P at the Se position in Pd5Se2 (P-1) (1 of 8 replaced) was studied in r²SCAN+SOC (remark: doubtful: it includes the strain energy of another functional's geometry), where its substitution energy E_sub equals -1.01 eV.
Y substituting for Sc in Sc2RhGa8 (Cmmm) (1 in 6) was studied in PET-OMat-S (machine-learned potential), where its substitution energy E_sub equals -0.16 eV.
Within optB88-vdW, Al at the Zn position in La2Zn2AsSbO2 (P4mm) (1 of 8 replaced) (remark: doubtful: it includes the strain energy of another functional's geometry) is found to have a substitution energy E_sub of 0.31 eV.
Within GGA-PBEsol, Sn at the Sb position in Hf3Sb (P1) (1 of 8 replaced) is found to have a substitution energy E_sub of 0.51 eV.
Within PET-OMat-S (machine-learned potential), C at the N position (site 3 of 7) in In3GaAl3N7 (R3m) (1 of 21 replaced) is found to have a substitution energy E_sub of 3.24 eV.
Within GGA-PBEsol, Zr substituting for Ta in TaC (P63/mmc) (1 in 18) is found to have a substitution energy E_sub of -0.07 eV.
Within r²SCAN+SOC, Sb at the Te position (site 3 of 4) in Nb2MoSe2Te4 (P3m1) (1 of 16 replaced) (remark: doubtful: it includes the strain energy of another functional's geometry) is found to have a substitution energy E_sub of 1.02 eV.
Within vdW-DF3-opt1, Br substituting for N in Ge2N2O (Cmc21) (1 in 16) (remark: doubtful: it includes the strain energy of another functional's geometry) is found to have a substitution energy E_sub of 3.59 eV.
Ru at the Nb position (next to 2 Au and 12 Nb) in Nb3Au2 (I4/mmm) (1 of 15 replaced) was studied in r²SCAN, where its substitution energy E_sub equals 0.22 eV.
Se at the N position (next to 3 Hf and 3 Zr) in Hf3Zr4TiN8 (R-3m) (1 of 16 replaced) was studied in HSE, where its substitution energy E_sub equals 5.05 eV.
Within HSE, Si substituting for Ge in Pd3PtGe2 (C2/c) (1 in 8) (remark: doubtful: it includes the strain energy of another functional's geometry) is found to have a substitution energy E_sub of -0.47 eV.
Within SevenNet-l3i5 (machine-learned potential), Ba at the Eu position in EuPt4In (F-43m) (1 of 4 replaced) is found to have a substitution energy E_sub of 1.13 eV.
Al at the Ga position in Mg5Ga2 (C2/c) (1 of 8 replaced) was studied in SevenNet-l3i5 (machine-learned potential), where its substitution energy E_sub equals 0.53 eV.
Within r²SCAN, Cd at the Al position (3-fold site) in Ga2AlN2As (P3m1) (1 of 6 replaced) is found to have a substitution energy E_sub of 0.67 eV.
Within r²SCAN, Pb at the Sc position (site 2 of 3) in YSc5N6 (P4/mmm) (1 of 20 replaced) is found to have a substitution energy E_sub of 7.25 eV.
Within HSE, N at the C position in Y6In2C (Fm-3m) (1 of 4 replaced) is found to have a substitution energy E_sub of -1.74 eV.